Task: estimate the r2SCAN+rVV10 result for the reaction H2O → OH* + H* (dissociative adsorption) on bare m-WO3(001) (in-plane supercell area 1.08 nm²).
Answer: length of the new H-O bond in the product 0.97 Å and length of the new O-W bond in the product 1.95 Å